Calculated properties

interstitial Ni in amorphous TiSi2O6, mean over cells' lowest sites by DFT-r2SCAN (remark: not checked against measurements; a learned potential made the glass; charge or spin leaves the guest in some cells; an electronic state is unsure; inside a band) -> ε(3+/2+) − Ev -0.56 eV
gallium aluminum arsenide Ga7AlAs8 [F-43m, No. 216], barium dopant on a gallium site, an ordered alloy, on the 24g site with 4 As neighbours at a mean 2.46 Å by DD-RSH-CAM (remark: spin-orbit coupling matters here, and is left out; this method missed its lab check) -> ε(0/1-) − Ev 0.76 eV, Ec − ε(0/1-) 0.95 eV